{"compound": "Sc5ZrRh4", "space_group": "No. 123", "method": "r2SCAN", "average Bader volume of Sc [Å3]": 10.9, "average Bader volume of Zr [Å3]": 29.4, "average Bader volume of Rh [Å3]": 24.0}
{"compound": "VRu2Ir6", "space_group": "C2/m", "method": "r2SCAN", "average Bader volume of V [Å3]": 8.5, "average Bader volume of Ru [Å3]": 13.1, "average Bader volume of Ir [Å3]": 15.1}